Computed values

According to MACE-MPA-0 (machine-learned potential), half-Heusler AsCoZr has a bulk elastic modulus of 193 GPa.
According to PET-OMAD-S (machine-learned potential), Ta2WN3 in P-6 has a bulk elastic modulus of 320 GPa.
According to WC, titanium orthosilicate in #216 has a bulk elastic modulus of 116 GPa.
When Ni (Fm-3m) is measured, the bulk modulus is 190 GPa (polycrystal, 300 K). According to optB86b-vdW, Ni in Fm-3m has a bulk elastic modulus of 211 GPa.
According to SevenNet-l3i5 (machine-learned potential), ordered PbGe0.5Sn0.5 in #156 has a bulk elastic modulus of 42 GPa.
According to MACE-MPA-0 (machine-learned potential), Ge2PbSi in #115 has a bulk elastic modulus of 45 GPa.
As measured, Au (Fm-3m) has a bulk modulus of 171 GPa. According to rev-vdW-DF2, Au in Fm-3m has a bulk elastic modulus of 156 GPa.
According to PET-OMat-S (machine-learned potential), GeHfSi in #22 has a bulk elastic modulus of 124 GPa.
According to PET-MAD-S 1.6 (machine-learned potential), MoSi2Zr in #166 has a bulk elastic modulus of 136 GPa.
When NaCl (Fm-3m) is measured, the bulk modulus is 25 GPa (cubic, polycrystal, 293 K). According to MACE-MPA-0 (machine-learned potential), table salt has a bulk elastic modulus of 21 GPa.
At the GGA-PBEsol level, ordered AlP0.5As0.25Sb0.25 in #111 shows a bulk elastic modulus of 73 GPa.
As measured, HfO2 (PbCl2 type, Pnma) has a bulk modulus of 340 GPa. At the r2SCAN meta-GGA level, rutile hafnium dioxide in #136 shows a bulk elastic modulus of 227 GPa.
At the r²SCAN+D3(BJ) level, GeSSe in P3m1 shows a bulk elastic modulus of 40 GPa.
At the MACE-MPA-0+D3(BJ) (machine-learned potential) level, ordered ScIn0.5Al0.5O3 in #146 shows a bulk elastic modulus of 183 GPa.
At the r2SCAN meta-GGA level, AlIr2Ti in #123 shows a bulk elastic modulus of 248 GPa.
At the PET-MAD-S 1.6 (machine-learned potential) level, Ge4PbSe2Te3 in #8 shows a bulk elastic modulus of 28 GPa.